Task: estimate the PBEsol+U result for a sheet of WMoSO3.
Answer: ΔE_mix vs. isostructural 2D WMoO4 and 2D WMoS4 37.55 meV atom⁻¹

Q: What does revPBE give for a sheet of MoWS3O?
A: The ΔE_mix vs. isostructural 2D WMoO4 and 2D WMoS4 is 46.53 meV atom⁻¹.